| crystal | system | functional | remark | core-level P 2p binding-energy shift (relative to the perfect crystal) [eV] |
|---|---|---|---|---|
| 3C-gallium phosphide | Cd incorporated on the Ga sublattice, charge -1, atom: P with 3 Ga at 2.32 Å and 1 Cd at 2.49 Å, 2.5 Å from the defect | PBEsol ΔSCF on r2SCAN geometries | such values missed their lab check, which had only other elements; one k-point can split like atoms by about 0.3 eV | -0.65 |